DFT results

Within SOGGA, SnPtNi$_6$ in P4/mmm, tetragonal is found to have a calculated electronic band gap of 0.00 eV. Within HSE06, NaBa$_2$Sr$_2$B$_3$N$_6$ in Fmmm, orthorhombic is found to have a calculated electronic band gap of 3.22 eV. CsSe$_3$ in P-1, triclinic (uniaxially strained by +0.8% along [001]) was studied in PBE0, where its calculated electronic band gap equals 2.47 eV. C$_{10}$H$_{12}$N$_4$O$_5$Te in P1, triclinic was studied in r2SCAN+D3(BJ), where its calculated electronic band gap equals 3.05 eV. Within LDA, FeCl$_4$ in I-42m, tetragonal is found to have a calculated electronic band gap of 0.00 eV. Sn$_3$Mg$_2$Se$_2$Te$_3$ in Immm, orthorhombic ((001) plane strained biaxially by -1.5%) was studied in HSE06, where its calculated electronic band gap equals 0.48 eV. Cs$_4$Li$_2$PBi in Amm2, orthorhombic was studied in WC, where its calculated electronic band gap equals 0.69 eV. Within mBEEF, Li$_3$Bi in P6$_3$/mmc, hexagonal is found to have a calculated electronic band gap of 0.61 eV. As measured, Li3Bi (Fm-3m) has a band gap of 0.7 eV (thermal gap). Within HSE06, CrSeBr in C2/m, monoclinic (spin-parallel state) is found to have a calculated electronic band gap of 1.48 eV. Within PBEsol+D3, Ag$_4$SiGeS$_6$ in P1, triclinic (uniaxially strained by +1% along [100]) is found to have a calculated electronic band gap of 0.85 eV. Within PBEsol, Mn$_2$Rh$_3$Sb in P-3m1, trigonal is found to have a calculated electronic band gap of 0.00 eV. Within M06-SX, PbMg2Se3 in P21/m is found to have a calculated electronic band gap of 1.94 eV. Within optB86b-vdW, Cs$_2$ScI$_5$ in P4/mmm, tetragonal (uniaxially strained by +1.5% along [001]) is found to have a calculated electronic band gap of 1.90 eV. RbGeTe$_2$ in I4/mcm, tetragonal was studied in HSE06, where its calculated electronic band gap equals 0.00 eV. Bi$_8$O$_8$Te$_3$S in P4/mmm, tetragonal (strained +3% in shear between [110] and [001]) was studied in HSE06, where its calculated electronic band gap equals 0.28 eV. Within MS1, Al2PSb in I-42d is found to have a calculated electronic band gap of 1.63 eV.